Simulation summary

* Ta₃TiCa₄N₈ (space group R3̄m, #166): r2SCAN meta-GGA resistivity–mean free path product along the worst axis 20.0 ×10⁻¹⁶ Ω m²
* Fr₂SiP₂ (space group Ibam, #72): HSE06 hybrid DFT calculated minimum direct band gap 2.27 eV, calculated energy gap including spin-orbit interaction 1.81 eV, calculated min. direct gap (incl. SOC) 2.27 eV